Fe3Pb2O6Cl (P-1) by r²SCAN+U (remark: the magnetic order is undecided) → total magnetic moment per atom 0.42 Bohr magnetons per atom